DFT results

optB86b-vdW predicts that orthorhombic Sn3SiGe2 [Imm2] (remark: doubtful: it includes the strain energy of another functional's geometry) has a formation energy referenced to the I-4m2 phases of SnGe and SnSi of 8.216 meV/atom.